Calculated properties

We ran r2SCAN+rVV10 on Sr3InO in #15 and found that its average QTAIM charge of Sr is 1.29 e, its average QTAIM charge of In is -2.30 e and its average QTAIM charge of O is -1.55 e.

When clinopyroxene NaMnGe2O6 is calculated with r2SCAN+U, the average QTAIM charge of Na is 0.89 e, the average QTAIM charge of Mn is 1.90 e, the average QTAIM charge of Ge is 2.50 e and the average QTAIM charge of O is -1.30 e.

We ran r2SCAN on Mg6Rh5Ga in #71 and found that its average QTAIM charge of Mg is 1.58 e, its average QTAIM charge of Rh is -1.76 e and its average QTAIM charge of Ga is -0.68 e.

When ScHf3Pd4 in Pm is calculated with r2SCAN, the average QTAIM charge of Sc is 1.61 e, the average QTAIM charge of Hf is 1.64 e and the average QTAIM charge of Pd is -1.63 e.

When calcium borohydride borate (Ca3(BH4)3(BO3)) in #36 is calculated with r2SCAN, the average QTAIM charge of Ca is 1.63 e, the average QTAIM charge of H is -0.66 e, the average QTAIM charge of B is 1.95 e and the average QTAIM charge of O is -1.60 e.

We ran r2SCAN+rVV10 on K3LaBi2S6 in #12 and found that its average QTAIM charge of K is 0.81 e, its average QTAIM charge of La is 1.92 e, its average QTAIM charge of Bi is 1.38 e and its average QTAIM charge of S is -1.18 e.

We ran r2SCAN on YTi2Pt2In3 in #38 and found that its average QTAIM charge of Y is 1.62 e, its average QTAIM charge of Ti is 1.43 e, its average QTAIM charge of Pt is -1.80 e and its average QTAIM charge of In is -0.29 e.

We ran r2SCAN on RhInGa3 in #1 and found that its average QTAIM charge of Rh is -0.95 e, its average QTAIM charge of In is 0.32 e and its average QTAIM charge of Ga is 0.21 e.

When Na3Ce3TiS8 in #166 is calculated with r2SCAN, the average QTAIM charge of Na is 0.87 e, the average QTAIM charge of Ce is 1.88 e, the average QTAIM charge of Ti is 1.91 e and the average QTAIM charge of S is -1.27 e.

When reedmergnerite (NaSi3BO8) is calculated with r2SCAN, the average QTAIM charge of Na is 0.91 e, the average QTAIM charge of Si is 3.35 e, the average QTAIM charge of B is 2.46 e and the average QTAIM charge of O is -1.68 e.

We ran r2SCAN+rVV10 on Ba2BiSnTe5 in Cmc21 and found that its average QTAIM charge of Ba is 1.42 e, its average QTAIM charge of Bi is 0.81 e, its average QTAIM charge of Sn is 0.67 e and its average QTAIM charge of Te is -0.86 e.

We ran r2SCAN+U on NaAgNpBr6 in P-31c and found that its average QTAIM charge of Na is 0.88 e, its average QTAIM charge of Ag is 0.60 e, its average QTAIM charge of Np is 2.17 e and its average QTAIM charge of Br is -0.61 e.

When LaY3O6 in #5 is calculated with r2SCAN, the average QTAIM charge of La is 2.09 e, the average QTAIM charge of Y is 2.21 e and the average QTAIM charge of O is -1.45 e.

When Y2ScIn2 in #71 is calculated with r2SCAN, the average QTAIM charge of Y is 1.50 e, the average QTAIM charge of Sc is 1.11 e and the average QTAIM charge of In is -2.05 e.

When Ca3Ce2PuN6 in #12 is calculated with r2SCAN, the average QTAIM charge of Ca is 1.46 e, the average QTAIM charge of Ce is 1.97 e, the average QTAIM charge of Pu is 2.02 e and the average QTAIM charge of N is -1.72 e.

We ran r2SCAN on Pd6InO8 in #225 and found that its average QTAIM charge of Pd is 0.96 e, its average QTAIM charge of In is 1.97 e and its average QTAIM charge of O is -0.97 e.